Computed values

clean (110) surface of tantalum, etch step Cl2(g) → 2 Cl (each on 3 Ta) (Cl2 breaking its Cl-Cl bond), 1.23 nm² surface cell / r²SCAN+rVV10 / reaction ZPE change, ΔZPE_rxn (product minus separated reactants) 0.04 eV
Si-doped GaAs (F-43m, 6.9×10²⁰ cm⁻³, 3.12% of Ga sites substituted), periodic neutral impurities, r2SCAN lattice of the undoped host, spin-orbit coupling neglected / HSE06 on r²SCAN geometries (remark: this method missed its lab check) / ΔE_BM (pristine host, rigid-band model, equal electron density) 0.795 eV / m*_opt (undoped host, rigid bands, same electron concentration) 0.196 m_0 / unscreened ħω_p (undoped host, rigid bands, same electron concentration) 2.20 eV
Ga-Zn-O in the amorphous phase (Ga:Zn at. ratio 1:5), Zn atom (bonded to 4 O at 1.92 to 2.04 Å), defect-free, melt-quenched sample 2 / r²SCAN with semicore states (remark: such values missed their lab check; a learned potential made the glass) / C_Q (e²qQ/h) of ⁶⁷Zn 29.8 MHz
HNMe2 adsorbed on bare Mo(110), coverage 0.89 per nm², intact / r²SCAN+rVV10 / length of the shortest adsorbate-to-surface N-Mo bond 2.32 angstrom / largest change in C-N bond length on adsorption 0.023 angstrom
low-density amorphous InGaZnO4 (5.24 g/cm³), Zn atom (neighbours O at 1.94, 1.96 and 1.97 Å; nearest metal Ga at 2.81 Å; 2.0 Å from the defect) at an O vacancy (charge +1; the missing O was bonded to 1 In, 1 Ga and 1 Zn; nearest metals Ga at 1.5 Å, Zn at 2.0 Å, In at 2.4 Å, Zn at 3.0 Å and In at 3.6 Å) / r2SCAN (remark: a learned potential made the glass; this form is never the stable one in HSE06) / spin-up minus spin-down s-electron count in the atomic PAW sphere 0.027 electrons / p component of the local spin magnetization in the PAW sphere 0.033 electrons / n_d↑ − n_d↓ in the atom's PAW sphere 0.024 electrons
amorphous SiO2 with 4.1 OH per nm², reaction O-H* + O-Zr(NMe2)3* → (O)2Zr(NMe2)2* + HNMe2 (later ligand exchange; following O-H* + Zr(NMe2)4 → O-Zr(NMe2)3* + HNMe2; the grafted Zr is bonded to one O of the surface), 1.45 nm² cell / transition-state theory on RPBE//r²SCAN+rVV10 (remark: r2SCAN+rVV10 missed its lab check on barriers; may be largely strain; one patch of a glass that a learned potential made) / log10(k/s⁻¹) at 100 °C 9.4 / log10(k/s⁻¹) at 200 °C 10.0 / log10(k/s⁻¹) at 300 °C 10.5 / log10(k/s⁻¹) at 400 °C 10.8
polar orthorhombic (Pca21) ZrO2 with Y on 12.5% of the cation sites and compensating vacancies on 3.12% of the O sites, with the dopants filling adjacent cation planes in turn, normal to the polar phase's c axis, stress-free, Zr28Y4O62 cell, single domain, axis 1 the long one and 3 along the polarization as counted from fluorite / r²SCAN+rVV10 (remark: not checked against measurements; the polar phase is strongly distorted) / d31 7.7 pm/V / d32 -6.7 pm/V / d15 3.8 pm/V / d24 16.5 pm/V
gas-phase dissociative electron attachment e⁻ + Te(SiMe3)Cl → TeCl⁻ + SiMe3 / B2GP-PLYP-D3(BJ)//ωB97X-D3(BJ) (remark: not checked against measurements) / thermochemical threshold E_th(0 K) 0.62 eV
nickel monosilicide in Pnma, interstitial He (He(i)) diffusion, path involves Si kick-out, forming He_Si / r²SCAN+rVV10 on rescaled r²SCAN geometries (remark: not checked against measurements) / classical energy barrier to three-dimensional migration (no ZPE) 1.11 eV / ZPE-corrected 3D migration barrier (ZPE from r2SCAN) 1.05 eV
copper dialuminide in I4/mcm, randomly placed Al vacancies, Al-site fraction 18%, overall site fraction 11.9/100 / PBEsol (remark: the lattice partly rebuilt itself on relaxing; a cell changed shape, which a film might not allow) / minimum Cu–Cu nearest-neighbor distance 2.35 angstrom / smallest separation between any copper atom and its nearest aluminum neighbour 2.35 angstrom / minimum Al–Al nearest-neighbor distance 2.54 angstrom
the gas-phase dissociative electron attachment e⁻ + CoF2(NH2) → CoF2 + NH2⁻ / CCSD(T)//ωB97X-D3(BJ) (remark: not checked against measurements) / thermochemical threshold E_th(0 K) 1.00 eV
(benzene)(1,3-cyclohexadiene)ruthenium adsorbed on bare Co(0001), adsorbed as the whole molecule, 1.19 per square nanometre / r²SCAN+rVV10 (remark: partly dissociated, with a bond stretched by over 18%) / distortion energy of the surface on adsorption 0.14 eV / adsorbate distortion energy 4.17 eV / interaction energy of the strained adsorbate and surface in the distortion/interaction analysis -5.60 eV / non-local van der Waals contribution to the adsorption energy -1.15 eV
B-substituted GaN in the layered hexagonal phase, kept flat, with B at 4.17% cation-site occupancy, Ga46B2N48 SQS supercell, one configuration, coherent with wurtzite (0001) at -1% biaxial strain / r²SCAN+rVV10 / mean Bader charge on Ga atoms 1.70 e / mean Bader charge on B atoms 2.29 e / mean Bader charge on N atoms -1.72 e
TiO2:Zr (rutile, 1 Zr_Ti in 8 f.u.), (110) film at -2% biaxial strain, space group Imm2 / LDA (remark: not checked against measurements; for one orientation of the dopants) / calculated energy band gap 1.95 eV
reaction [WO3(OH)]⁻(aq) ⇌ [WO4]²⁻(aq) + H⁺(aq) / ωB97M-V/SMD//B3LYP-D4 with 12 explicit outer waters plus a DLPNO-CCSD(T) correction found without them (remark: the same calculation in ωB97M-V/SMD missed its lab check; the method's mean absolute error on like measurements is 1.9 log units) / dissociation constant (pKa, 25 °C) 5.0
amorphous oxide with a metal composition of In:Ga:Zn = 1:3:6, O atom (bonded to 1 In, 1 Ga and 2 Zn; 2.77 Å from the defect) at interstitial H (charge +1; as a hydroxyl; nearest metals Zn at 2.5 Å, In at 2.5 Å, Zn at 2.8 Å, In at 2.8 Å and Zn at 2.8 Å) / HSE06 on r²SCAN geometries (remark: such values missed their lab check; a learned potential made the glass) / ¹⁷O quadrupole coupling constant (C_Q) 3.11 MHz
dipolar dissociation (DD) channel e⁻ + TiFCl → F⁻ + [TiCl]⁺ + e⁻ (gas phase) / B2GP-PLYP-D3(BJ)//ωB97X-D3(BJ) (remark: not checked against measurements) / thermochemical threshold E_th(0 K) 10.03 eV
amorphous oxide with a metal composition of In:Ga:Zn = 4:2:3, interstitial H (charge -1) / r2SCAN (remark: not checked against measurements; a learned potential made the glass; without the cell's charged background, about 0.2 eV higher per unit of positive charge; with the core hole its sign may differ; some sites include a lasting rearrangement of the glass; most sites probably have a lower form) / initial-state ΔE_B(O 1s) (mean for the defect's O neighbors within 4 Å, referenced to the same atoms in the defect-free cell, averaged over 23 sites) -0.13 eV / minimum over 23 defect sites of the mean initial-state O 1s core-level binding-energy shift of O atoms within 4 Å of the defect, relative to the same atoms without the defect -0.26 eV / highest of 23 per-site averages of the initial-state O 1s XPS binding energy shift for oxygen within 4 Å of the defect, with respect to the same atoms in its absence 0.07 eV
Ga2PdLu in Cmcm, crystal structure from r2SCAN, cell edges a, c, b in order of increasing length / HSE06 / ρλ along the a axis at constant λ 13.6 ×10⁻¹⁶ Ω m² / b-axis ρ₀λ figure of merit in the constant-mean-free-path approximation 17.4 ×10⁻¹⁶ Ω m² / ρλ along the c axis at constant λ 15.4 ×10⁻¹⁶ Ω m² / ρλ (constant λ, from direction-averaged σ) 15.3 ×10⁻¹⁶ Ω m²
near-interface N_O in a-SiO2/a-InGaZnO4 (model 2), 6.4 Å into the a-InGaZnO4 from interface 1 / TASK (remark: one site in one model; shallow levels aren't counted; includes a wider rearrangement of the stack) / equilibrium charge state for E_F = E_VBM of a-InGaZnO4 4 e / equilibrium defect charge in the n-type limit, E_F = E_C of amorphous InGaZnO4 -1 e
gas-phase dissociation Ti(vinyl)(OMe)3 → Ti(vinyl)(OMe)2 + OCH3 / ωB97M-V//ωB97X-D3(BJ) (remark: not checked against measurements) / 0 K bond dissociation energy 4.10 eV
hydroxylated (-111) surface of monoclinic HfO2 with 2.3 terminal and 2.3 bridging OH groups per nm², surface Hf atom (bonded to 6 O and H, and to C of the adsorbate; 1.8 Å below the adsorbate-free surface's top heavy atom) beside the adsorbed product of the step O-H* + Hf(MeCp)2Me(OMe) → O-Hf(MeCp)Me(OMe)* + MeCpH, surface concentration Γ = 0.76 nm⁻² / HSE06 ΔSCF on r²SCAN+rVV10 geometries (remark: its lab check passed, but had no case like this; the product may have lower forms; less sure for a transition metal in a compound) / Hf 4f7/2 CLS relative to the substrate component 0.15 eV
gaseous ZrF4, 10 Pa in 100 Pa N2 / unimolecular rate theory on ωB97M(2)//PBE0-D3(BJ) (remark: the same calculation in ωB97M-V missed its lab check on main-group rates; faster routes may be missing) / decadic logarithm of the maximum total rate coefficient for single-step unimolecular decomposition in s⁻¹ at 100 °C -74.3 / decadic logarithm of the maximum total rate coefficient for single-step unimolecular decomposition in s⁻¹ at 200 °C -54.0 / decadic logarithm of the maximum total rate coefficient for single-step unimolecular decomposition in s⁻¹ at 300 °C -41.6 / decadic logarithm of the maximum total rate coefficient for single-step unimolecular decomposition in s⁻¹ at 400 °C -33.0
4H-carborundum, defect pair of a C self-interstitial and the H interstitial (C(i)–H(i)), 4H polytype, charge +1, Cs symmetry, local vibrational mode: the highest of 6, mainly a stretch of C-H / HSE06 at r²SCAN's lattice / harmonic vibrational frequency 2978 cm⁻¹
gaseous CH3Br / PBE0-D3(BJ) / dipole moment μ 1.84 D / highest occupied molecular orbital energy -7.93 eV / calculated HOMO-LUMO gap 7.49 eV / vibrational energy at 0 K 97.7 kJ mol⁻¹ / molar entropy in the standard state at 298 K 246 J/(mol K)
Si(001)-(2×1) surface terminated with hydrogen except at the reaction site, band of the antisymmetric Si-H stretch of SiH3 bonded to Ge (2 modes per cell) at the reacting site after the step SiH4(g) → SiH3* + H* (at the two atoms of one dimer (bare Ge and bare Ge)), cell area 2.4 nm² / PBEsol (remark: not checked against measurements; the product may have lower forms) / IR band intensity per simulation cell (electric field along the surface normal) 8.4 km/mol
clean platinum (111) surface, reaction SiMe3(NMe2) → SiMe3* + NMe2* (SiMe3(NMe2) = (dimethylamino)trimethylsilane), 1.07 nm² supercell / r²SCAN+rVV10 (remark: its electronic state is in doubt) / q_B(reacting Pt, TS) from Bader charge analysis 0.20 e / q_B(reacting Si, TS) from Bader charge analysis 2.66 e / q_B(reacting N, TS) from Bader charge analysis -1.05 e
OsYB2 in Pnma, after r2SCAN structural relaxation, unit cell with b < a < c / r²SCAN with spin–orbit coupling + Boltzmann transport with a constant relaxation time (remark: the same calculation in r2SCAN missed its lab check on Hall coefficients for a constant mean free path; a component's sign depends on the scattering that is assumed) / ordinary Hall coefficient R_0 at 295 K in a weak field parallel to a (negative for electron-like carriers) -2.01 ×10⁻¹⁰ m³/C / weak-field ordinary Hall coefficient at 295 K with the magnetic field along the b axis -4.87 ×10⁻¹⁰ m³/C / 295 K low-field ordinary Hall coefficient (B along c, electrons negative, holes positive) -25.5 ×10⁻¹⁰ m³/C / direction-averaged initial slope dρ_H/dB of the ordinary Hall resistivity at 295 K (negative if electron-like) -10.8 ×10⁻¹⁰ m³/C
reaction Ni(C2H4)(CO)3(g) + e⁻ → Ni(CO)3⁻(g) + C2H4(g) / ωB97M-V//ωB97X-D3(BJ) (remark: not checked against measurements) / thermochemical threshold E_th(0 K) -0.26 eV
splitting of Si(OSiH3)F2-OSiH3 (model cluster for SiO2) at its Si–O bond by aqueous HF with two etchant molecules taking part, microsolvated by 3 additional H2O, c(preassociated etchant) = 1 mol/L, associative path / LC-ωPBE-D3(BJ)/SMD//B3LYP-D4 (remark: this method missed its lab check; in ωB97M-V/SMD it lies below a neighboring minimum, so is no barrier from that side) / relative Gibbs energy of TS2 (2 H transfers, 25 °C, separated reactants = 0) 42.0 kJ mol⁻¹
gas-phase oxidative addition RhCp + SiH2Cl2 → Rh(SiH2Cl)CpCl / PW6B95-D3(BJ)//ωB97X-D3(BJ) (remark: the same calculation in ωB97M-V missed its lab check on transition metals' reaction enthalpies) / Δ_rH(298 K) -157.9 kJ mol⁻¹
gas-phase reaction Si(CH3)3(N(CH3)2) → Si(CH2)(CH3)(N(CH3)2) + CH4 / ωB97M(2)//PBE0-D3(BJ) (remark: the same calculation in ωB97M-V missed its lab check on main-group barriers) / Eyring activation enthalpy at 298 K (single step) 350.4 kJ mol⁻¹